Computed values

Task: estimate the r²SCAN result for ScTiZn2 (space group No. 123).
Answer: scandium electric field gradient (Vzz) -1.59 ×10²¹ V/m², Sc quadrupolar asymmetry parameter ηQ 0.25, Sc quadrupolar coupling constant CQ (absolute value) 8.46 MHz, highest NQR transition frequency for Sc 1.80 MHz, titanium electric field gradient (Vzz) -0.84 ×10²¹ V/m² and Ti quadrupolar asymmetry parameter ηQ 0.24